At the HSE06 on r²SCAN geometries level, an In atom (bonded to 6 O at 2.07 to 2.30 Å) in amorphous InGaZnO4 (cooled at 3 K/ps) (defect-free, quenched sample 7) (remark: such values missed their lab check, which had only other elements; a learned potential made the glass) shows a ¹¹⁵In quadrupole coupling C_Q (eQV_zz/h) of -162 MHz.